r2SCAN gives Mo(Mg) in ordered Mg0.5Zn0.5O (Pmc21, No. 26) (an ordered alloy) a nearest-neighbor Mo-O distance (charge state +4) of 1.79 angstrom, an off-center displacement of Mo (charge state +4) of 0.06 angstrom, a nearest-neighbor Mo-O distance (charge state +3) of 1.84 angstrom, an off-center displacement of Mo (charge state +3) of 0.17 angstrom, a nearest-neighbor Mo-O distance (charge state +2) of 1.93 angstrom and an off-center displacement of Mo (charge state +2) of 0.27 angstrom.